Formula, Symmetry, Functional, Result
Mg2Sc2O5, "P-3, #147", DFT-r2SCAN, net spin moment 0.00 μB/atom
Ag2HfSiO5, "Pna2_1, #33", r²SCAN+rVV10, mass density 7.06 g/cm^3; energy relative to the most stable decomposition products 64 meV per atom; cohesive energy per atom 5.89 eV per atom